Calculated properties

According to r2SCAN, marcasite ruthenium diphosphide (absolute temperature 300 K) has a κ<sub>ph</sub> of 40 W/(m K), a lattice thermal conductivity κ<sub>pure</sub> of isotopically pure material of 44 W/(m K), a lattice thermal conductivity including grain-boundary scattering (100 nm grains) of 21 W/(m K), a thermal diffusivity of the lattice of 17 mm²/s, a C<sub>V</sub>/V of 2.35 MJ/(m³ K) and an anharmonic phonon line width in % of frequency (heat-capacity-weighted average) of 0.37.
At the r2SCAN level, Ba2 Hf1 O2 S2 in I4/mmm, tetragonal (absolute temperature 300 K) shows a lattice thermal conductivity along the a axis of 4.1 W/(m K), a lattice thermal conductivity κ<sub>l</sub> in the b direction of 4.1 W/(m K) and a lattice thermal conductivity κ<sub>l</sub> in the c direction of 1.2 W/(m K).
According to r2SCAN, copper niobate (CuNb<sub>2</sub>O<sub>6</sub>) in P-1, triclinic (absolute temperature 600 K) has a lattice thermal conductivity along the a axis of 4.8 W/(m K), a lattice thermal conductivity κ<sub>l</sub> in the b direction of 4.6 W/(m K) and a lattice thermal conductivity κ<sub>l</sub> in the c direction of 3.3 W/(m K).
According to r2SCAN, α-neodymium metaborate (absolute temperature 600 K) has a lattice thermal conductivity along the a axis of 4.6 W/(m K), a lattice thermal conductivity κ<sub>l</sub> in the b direction of 2.0 W/(m K) and a lattice thermal conductivity κ<sub>l</sub> in the c direction of 2.1 W/(m K).
At the r2SCAN level, Al3 Mn1 S8 Zn2 in R-3m, rhombohedral (absolute temperature 600 K) (remark: metallic, and in good metals electrons carry most of the heat; the lattice part leaves out scattering by electrons, so may be too high) shows a lattice thermal conductivity along the a axis of 4.2 W/(m K), a lattice thermal conductivity κ<sub>l</sub> in the b direction of 4.2 W/(m K) and a lattice thermal conductivity κ<sub>l</sub> in the c direction of 4.2 W/(m K).
At the r2SCAN level, H1 O5 S1 Tm1 in P2<sub>1</sub>/c, monoclinic (absolute temperature 300 K) shows a κ<sub>ph</sub> of 1.8 W/(m K), a lattice thermal conductivity κ<sub>pure</sub> of isotopically pure material of 1.9 W/(m K), a lattice thermal conductivity including grain-boundary scattering (100 nm grains) of 1.5 W/(m K), a thermal diffusivity of the lattice of 0.76 mm²/s, a C<sub>V</sub>/V of 2.42 MJ/(m³ K) and an anharmonic phonon line width in % of frequency (heat-capacity-weighted average) of 2.5.
According to r2SCAN, CaCuP2O7 in P21/c (at 300 K) has a lattice thermal conductivity along the a axis of 2.4 W/(m K), a lattice thermal conductivity κ<sub>l</sub> in the b direction of 3.2 W/(m K) and a lattice thermal conductivity κ<sub>l</sub> in the c direction of 2.8 W/(m K).
At the r2SCAN level, Ba1 N7 Si4 Y1 in P6<sub>3</sub>mc, hexagonal (absolute temperature 600 K) shows a lattice thermal conductivity along the a axis of 4.9 W/(m K), a lattice thermal conductivity κ<sub>l</sub> in the b direction of 4.9 W/(m K) and a lattice thermal conductivity κ<sub>l</sub> in the c direction of 5.5 W/(m K).
At the r2SCAN level, Ca2 Hf1 O6 Zr1 in P2<sub>1</sub>/c, monoclinic (absolute temperature 300 K) shows a κ<sub>ph</sub> of 4.5 W/(m K), a lattice thermal conductivity κ<sub>pure</sub> of isotopically pure material of 4.5 W/(m K), a lattice thermal conductivity including grain-boundary scattering (100 nm grains) of 3.3 W/(m K), a thermal diffusivity of the lattice of 1.7 mm²/s, a C<sub>V</sub>/V of 2.60 MJ/(m³ K) and an anharmonic phonon line width in % of frequency (heat-capacity-weighted average) of 2.5.
At the r2SCAN+U level, perovskite rubidium manganese fluoride (absolute temperature 300 K) shows a κ<sub>ph</sub> of 2.7 W/(m K), a lattice thermal conductivity κ<sub>pure</sub> of isotopically pure material of 2.7 W/(m K), a lattice thermal conductivity including grain-boundary scattering (100 nm grains) of 2.4 W/(m K), a thermal diffusivity of the lattice of 1.1 mm²/s, a C<sub>V</sub>/V of 2.47 MJ/(m³ K) and an anharmonic phonon line width in % of frequency (heat-capacity-weighted average) of 5.0.
At the r2SCAN level, Ba2Bi2O7 in Imma (at 300 K) shows a κ<sub>ph</sub> of 2.9 W/(m K), a lattice thermal conductivity κ<sub>pure</sub> of isotopically pure material of 2.9 W/(m K), a lattice thermal conductivity including grain-boundary scattering (100 nm grains) of 2.0 W/(m K), a thermal diffusivity of the lattice of 1.4 mm²/s, a C<sub>V</sub>/V of 2.12 MJ/(m³ K) and an anharmonic phonon line width in % of frequency (heat-capacity-weighted average) of 3.3.
At the r2SCAN+rVV10 level, As2 Ba4 S1 in I-42d, tetragonal (absolute temperature 600 K) shows a lattice thermal conductivity along the a axis of 0.61 W/(m K), a lattice thermal conductivity κ<sub>l</sub> in the b direction of 0.61 W/(m K) and a lattice thermal conductivity κ<sub>l</sub> in the c direction of 0.63 W/(m K).
According to r2SCAN, BaSm2PdO5 in P4/mbm (at 600 K) has a κ<sub>ph</sub> of 1.9 W/(m K), a lattice thermal conductivity κ<sub>pure</sub> of isotopically pure material of 1.9 W/(m K), a lattice thermal conductivity including grain-boundary scattering (100 nm grains) of 1.7 W/(m K), a thermal diffusivity of the lattice of 0.69 mm²/s, a C<sub>V</sub>/V of 2.71 MJ/(m³ K) and an anharmonic phonon line width in % of frequency (heat-capacity-weighted average) of 6.3.
According to r2SCAN, Sr3SbBO3 in P63/mmc (at 300 K) has a κ<sub>ph</sub> of 3.0 W/(m K), a lattice thermal conductivity κ<sub>pure</sub> of isotopically pure material of 3.0 W/(m K), a lattice thermal conductivity including grain-boundary scattering (100 nm grains) of 2.2 W/(m K), a thermal diffusivity of the lattice of 1.9 mm²/s, a C<sub>V</sub>/V of 1.55 MJ/(m³ K) and an anharmonic phonon line width in % of frequency (heat-capacity-weighted average) of 2.3.
At the r2SCAN level, olivine Mn<sub>2</sub>GeS<sub>4</sub> (absolute temperature 600 K) shows a lattice thermal conductivity along the a axis of 0.91 W/(m K), a lattice thermal conductivity κ<sub>l</sub> in the b direction of 1.3 W/(m K) and a lattice thermal conductivity κ<sub>l</sub> in the c direction of 1.7 W/(m K).
At the r2SCAN level, F15 Sc1 Zr3 in R-3c, rhombohedral (absolute temperature 600 K) shows a κ<sub>ph</sub> of 2.1 W/(m K), a lattice thermal conductivity κ<sub>pure</sub> of isotopically pure material of 2.1 W/(m K), a lattice thermal conductivity including grain-boundary scattering (100 nm grains) of 2.0 W/(m K), a thermal diffusivity of the lattice of 0.65 mm²/s, a C<sub>V</sub>/V of 3.20 MJ/(m³ K) and an anharmonic phonon line width in % of frequency (heat-capacity-weighted average) of 7.2.
According to r2SCAN+rVV10, As2 Ba2 Mg2 O1 in P6<sub>3</sub>/mmc, hexagonal (absolute temperature 300 K) has a lattice thermal conductivity along the a axis of 4.3 W/(m K), a lattice thermal conductivity κ<sub>l</sub> in the b direction of 4.3 W/(m K) and a lattice thermal conductivity κ<sub>l</sub> in the c direction of 3.2 W/(m K).
At the r2SCAN level, Cr3 In1 Mn2 Se8 in R-3m, rhombohedral (absolute temperature 300 K) shows a lattice thermal conductivity along the a axis of 6.7 W/(m K), a lattice thermal conductivity κ<sub>l</sub> in the b direction of 6.7 W/(m K) and a lattice thermal conductivity κ<sub>l</sub> in the c direction of 6.7 W/(m K).
At the r2SCAN level, bismuth oxide (Bi<sub>2</sub>O<sub>3</sub>) in P2<sub>1</sub>/c, monoclinic (absolute temperature 300 K) shows a κ<sub>ph</sub> of 0.97 W/(m K), a lattice thermal conductivity κ<sub>pure</sub> of isotopically pure material of 0.97 W/(m K), a lattice thermal conductivity including grain-boundary scattering (100 nm grains) of 0.88 W/(m K), a thermal diffusivity of the lattice of 0.46 mm²/s, a C<sub>V</sub>/V of 2.09 MJ/(m³ K) and an anharmonic phonon line width in % of frequency (heat-capacity-weighted average) of 5.7.
At the r2SCAN level, α-samarium metaborate (absolute temperature 300 K) shows a lattice thermal conductivity along the a axis of 6.1 W/(m K), a lattice thermal conductivity κ<sub>l</sub> in the b direction of 2.7 W/(m K) and a lattice thermal conductivity κ<sub>l</sub> in the c direction of 3.4 W/(m K).
At the r2SCAN+rVV10 level, P4 Sr3 in Fdd2, orthorhombic (absolute temperature 300 K) shows a lattice thermal conductivity along the a axis of 2.8 W/(m K), a lattice thermal conductivity κ<sub>l</sub> in the b direction of 2.3 W/(m K) and a lattice thermal conductivity κ<sub>l</sub> in the c direction of 3.0 W/(m K).
According to r2SCAN, NaLiSiF6 in P312 (at 300 K) has a κ<sub>ph</sub> of 2.6 W/(m K), a lattice thermal conductivity κ<sub>pure</sub> of isotopically pure material of 2.6 W/(m K), a lattice thermal conductivity including grain-boundary scattering (100 nm grains) of 2.2 W/(m K), a thermal diffusivity of the lattice of 0.91 mm²/s, a C<sub>V</sub>/V of 2.82 MJ/(m³ K) and an anharmonic phonon line width in % of frequency (heat-capacity-weighted average) of 5.0.
At the r2SCAN level, As1 Ca1 Li1 in Pnma, orthorhombic (absolute temperature 300 K) shows a lattice thermal conductivity along the a axis of 5.7 W/(m K), a lattice thermal conductivity κ<sub>l</sub> in the b direction of 6.3 W/(m K) and a lattice thermal conductivity κ<sub>l</sub> in the c direction of 4.1 W/(m K).
At the r2SCAN+rVV10 level, Sr2MgBiSb in Cmc21 (at 300 K) shows a lattice thermal conductivity along the a axis of 2.0 W/(m K), a lattice thermal conductivity κ<sub>l</sub> in the b direction of 1.2 W/(m K) and a lattice thermal conductivity κ<sub>l</sub> in the c direction of 1.4 W/(m K).